According to DFT (LDA), Zr3TaSe8 (R-3m, #166) has an electronic DOS in a window of about ±0.4 eV centered on the Fermi energy of 0.344 states/eV per atom.
According to DFT-HSE06, Fe2CoMn3 (P2/m) (at 8 GPa) has an electronic DOS in a window of about ±0.4 eV centered on the Fermi energy of 0.452 states/eV per atom and a largest atomic spin magnetic moment of 3.378 μB.
According to DFT-PBEsol, Ga7As3Bi4 (R3m) has an electronic DOS in a window of about ±0.4 eV centered on the Fermi energy of 0.114 states/eV per atom.
According to DFT-PBEsol, Si8Ge3C3Sn2 (Pm) (at 3 GPa) has an electronic DOS in a window of about ±0.4 eV centered on the Fermi energy of 0.148 states/eV per atom.
According to DFT (LDA), Nb2WMoCo8 (P3m1, #156) has an electronic DOS in a window of about ±0.4 eV centered on the Fermi energy of 1.534 states/eV per atom.
According to DFT (LDA), Hf2Zr2C2SeS (P-6m2, #187) (P-6m2 ordering, 32% unlike pairs) has an electronic DOS in a window of about ±0.4 eV centered on the Fermi energy of 0.213 states/eV per atom.
According to DFT-r2SCAN, Ru12Al2Ge (I4/m) (remark: doubtful: the average over energy may be far from the value at the Fermi level itself, and can even change the other way) has an electronic DOS in a window of about ±0.4 eV centered on the Fermi energy of 1.107 states/eV per atom.
According to vdW-DF, Cr3WB4 (Pc, #7) has an electronic DOS in a window of about ±0.4 eV centered on the Fermi energy of 0.583 states/eV per atom.